Task: estimate the PBEsol result for a lanthanum-on-calcium substitution (La_Ca) in ordered Sr0.5Ca0.5O2 (C2) (1 out of 9).
Answer: computed energy of the lowest unoccupied state relative to the highest occupied state 1.014 eV